1. BaMn2N2 in I4/mmm: HSE06 volume 15.1 Å³/atom